First-principles data

RbScGeBr6(11-20) surface (space group P312, no. 149), 14.0 Å film by LDA (remark: doubtful: it includes the strain energy of another functional's geometry) → surface energy 0.20 J/m²
In4GaAs4Sb (space group Imm2), (100) surface, 8.6 Å film by AM05 (remark: doubtful: it includes the strain energy of another functional's geometry) → surface energy 0.46 J/m²